r2SCAN ΔSCF on r2SCAN+rVV10 geometries gives a surface Ru atom (bonded to 2 H and 9 Ru; level with the adsorbate-free surface's top heavy atom; one of 3 alike) beside reacted Ta(NMe2)5 (turned into C10H31N5Ta (with H from the slab, with no bond to the surface)) on ruthenium (0001) bearing a complete H adlayer in the fcc positions (adsorbed at an areal density of 0.99/nm²) (remark: its lab check passed, but had no case like this; other products may be lower) a core-level Ru 3d5/2 binding energy (from the Fermi level, calibrated to one measured line) of 279.72 eV, a core-level Ru 3d5/2 binding-energy shift (relative to the substrate's own line) of -0.28 eV, an initial-state part of the Ru 3d5/2 shift (relative to the substrate's own line) of -0.22 eV and a final-state (screening) part of the Ru 3d5/2 shift (relative to the substrate's own line) of -0.06 eV.